Simulation summary

1. BaNbBi (I4/mmm, no. 139): r²SCAN+rVV10 density ρ 7.02 g cm⁻³, energy above the convex hull of competing phases 437 meV per atom, cohesive energy E_c 4.15 eV per atom, density of states at the Fermi level 0.66 per eV per atom
2. Cu₃S₈ (R3̄, no. 148): r²SCAN+rVV10 volume 17.0 Å³/atom
3. Cu₈Ni₄Fe₃AlS₁₆ (P4̄, no. 81): DFT (r2SCAN) theoretical energy gap 0.00 eV
4. LiLa₃Ta₂O₈F₄ (C2/c, no. 15): hybrid DFT (HSE06) theoretical energy gap 6.11 eV
5. Na₃CuNb₂Sb₂O₁₂(0 0 1) surface (P1̄, no. 2): the study of adsorption in HSE06 (starting from r²SCAN's structures) CO adsorption energy (HSE06) -0.96 eV, H₂O adsorption energy (HSE06) -0.38 eV, E_ads(CO) − E_ads(H₂O) (HSE06) -0.58 eV
6. Rb₂VSe₃ (C2/m, no. 12), gap: HSE06, wavelength: 589, thickness: 500: r²SCAN+rVV10 with independent particles and HSE06's gap, where absorption reaches 1 per μm (remark: by direct transitions alone, 0.16 eV above the indirect gap) photon energy at which the absorption coefficient reaches 1 μm⁻¹ 2.40 eV
7. ZnGaO(BO3) (Pnma): DFT (r2SCAN) bulk modulus B_0 174 GPa
8. Na₆Th₇GeF₃₀(0001) surface (R3̄, no. 148): DFT (r2SCAN) (remark: may be polar) surface energy σ 0.61 J m⁻²
9. BaTiN₂ (P2₁/c, no. 14): DFT (r2SCAN) modulus of rigidity 26 GPa, elastic modulus (E) 69 GPa
10. Cs₂SiSe₃ (C2/m, no. 12): DFT-PBEsol bulk modulus B_0 13 GPa
11. SnTa₂O₆ (P31m, no. 157): DFT (r2SCAN) density ρ 7.43 g cm⁻³, energy above the convex hull of competing phases 95 meV per atom, cohesive energy E_c 6.67 eV per atom
12. La₃Mg₃Ni₂Al(101̄0) surface (P6̄2m, no. 189), spin polarisation off: DFT-PBEsol work function Φ 2.76 eV
13. SrCo2O4 (P21/m): r²SCAN+U density ρ 5.79 g cm⁻³, energy above the convex hull of competing phases 53 meV per atom
14. NiFeTh3N5 (C2/m): hybrid DFT (HSE06) theoretical energy gap 0.00 eV
15. Ca₄IrO₆(112̄0) surface (R3̄c, no. 167), slab: large: learned potential, on a structure that it relaxed and DFT didn't E_ads of N₂ (MLIP energy and geometry, no DFT relaxation) -0.24 eV
16. ZnGeSe₃ (P222₁, no. 17): r²SCAN+rVV10 density ρ 5.03 g cm⁻³, cohesive energy E_c 3.27 eV per atom